PBEsol gives the (112) MoOsB2 surface [Imm2] a surface energy of 3.20 J/m2. r2SCAN predicts that the (11-23) surface of Cd4ZnS5 [R3m] has a surface energy of 0.55 J/m2. r²SCAN+rVV10 predicts that the (101) PbCdI4 surface [Pnma] has a surface energy of 0.20 J/m2. r²SCAN+rVV10 predicts that the (111) Ti2VW surface [Fm-3m] has a surface energy of 2.67 J/m2.